r2SCAN+U predicts that Sr2MnAlO5 in Pnma has a formation enthalpy of -2.98 eV per atom.
r2SCAN predicts that Fe3CoB8 in Pm has a ρ of 6.09 g cm⁻³, a decomposition energy (negative if stable) of 75 meV/atom, a cohesive energy per atom of 5.79 eV per atom and a DOS(E_F) of 0.23 per eV per atom.
r2SCAN gives double perovskite Ba2InNbO6 an average volume per atom of 14.3 Å³/atom.
r2SCAN+rVV10 predicts that HgPt2I6 in P-1 has a ρ of 7.12 g cm⁻³, a decomposition energy (negative if stable) of 63 meV/atom and a cohesive energy per atom of 2.57 eV per atom.